DFT results

W2MoNbSe8 (space group P3m1), at 4 GPa by GFN1-xTB (tight binding) → density of electronic states g(E) within roughly 0.4 eV on either side of the Fermi level 0.295 states/eV per atom